When gaseous NbOCl3 (name: trichlorooxoniobium) is calculated with ωB97M-V//ωB97X-D3(BJ), the Nb 4d character of the added electron's orbital in the geometry-optimised anion is 69 %, the Cl 3p character of the added electron's orbital in the geometry-optimised anion is 22 %, the added-electron orbital character not attributable to occupied free-atom shells (geometry-optimized anion) is 6 % and the root-mean-square (RMS) radius of the orbital occupied by the extra electron in the geometry-optimized anion is 1.6 angstrom.